Calculated properties

## FeCo2NiB2 (Fmm2, No. 42)
BLYP results
magnetic moment per atom: 0.67 μB per atom

## MnSiSb2 (11-20) surface (P3m1, No. 156), 6.0 Å thick film
PBEsol results
average DOS within approximately ±0.2 eV of the Fermi level: 0.459 states/eV per atom
spin polarization near the Fermi level: 40.07 %
largest single-site spin moment (m_max): 3.784 μ_B

## orthorhombic lithium thiogallate (010) surface, 3.9 Å thick film
LDA results
ionization energy: 6.74 eV

## CdMgSSe (P3m1), (11-20) surface, 8.3 Å film
PBEsol results
average nearest-neighbor distance: 2.458 angstrom
film thickness (nucleus to nucleus): 6.729 angstrom
shortest nearest-neighbor distance: 2.372 angstrom

## rhombohedral molybdenum disulphide, ultrathin sheet, layer number N = 1
LDA results
calculated band gap: 1.78 eV

## ordered CaTe0.5Se0.5 (P4/mmm, No. 123)
LDA results
highest zone-center phonon frequency of the computed cell: 224.9 cm^-1
energy of mixing ΔE_mix (reference states: CaSe and CaTe, both in space group Fm-3m): 46.42 meV atom⁻¹

## TiSi2O6 (001) surface (C2/c, No. 15), 5.0 Å thick film
PBE results
electron affinity χ: 6.71 eV

## ordered Hf0.5Zr0.5 (P-6m2, No. 187), Y substitutional on Zr, -3% biaxial strain in the (0001) plane, 1/18 doping
PET-OMat-S (machine-learned potential) results
substitution energy: 0.61 eV

## ordered Ge0.5Si0.5O2 (010) surface (P21/c, No. 14), 4.3 Å thick film
PBEsol results
average nearest-neighbor distance: 1.741 angstrom
film thickness (nucleus to nucleus): 4.011 angstrom
shortest nearest-neighbor distance: 1.703 angstrom

## ordered Zr0.5Ti0.5O2 (100) surface (P21, No. 4), 9.9 Å thick film
SevenNet-l3i5+D3(BJ) (machine-learned potential) results
γ_surf: 1.53 J/m²

## NiAg2Cu2Al5 (010) surface (Cm, No. 8), 4.1 Å thick film
PBEsol results
E_vac − EF: 4.52 eV

## ferrous chloride (FeCl2) (P42/mnm, No. 136), (100) slab, 14.9 Å thick film
LDA results
remark: not the ground state
γ_surf: 0.32 J/m²